HfZr₂TiN₄ [#69]; MACE-MPA-0 (machine-learned potential); polycrystalline shear wave velocity 3.984 km s⁻¹; θD from elastic constants 585.7 K
Hf₂SnGeO₈ [#65]; DFT (PBEsol); polycrystalline shear wave velocity 3.625 km s⁻¹; θD from elastic constants 532.0 K
Eu₂CuH₆ [#164]; DFT (PBEsol); polycrystalline shear wave velocity 2.569 km s⁻¹; θD from elastic constants 397.9 K
VAg₆In [#123]; r2SCAN meta-GGA (remark: not the ground state); polycrystalline shear wave velocity 1.651 km s⁻¹; θD from elastic constants 212.6 K
LiZrNiIn [P4222]; MACE-MPA-0 (machine-learned potential); polycrystalline shear wave velocity 2.367 km s⁻¹; θD from elastic constants 306.5 K
Pb2BiTaO6 [C2/m]; DFT (PBEsol); polycrystalline shear wave velocity 1.806 km s⁻¹; θD from elastic constants 246.9 K
CoPd₂Ni₉ [#139], I4/mmm configuration, 67% heteroatomic pairs; MACE-MPA-0 (machine-learned potential); polycrystalline shear wave velocity 3.135 km s⁻¹; θD from elastic constants 458.5 K
Fe₅Co₃ [#139]; DFT (PBEsol); polycrystalline shear wave velocity 3.624 km s⁻¹; θD from elastic constants 540.4 K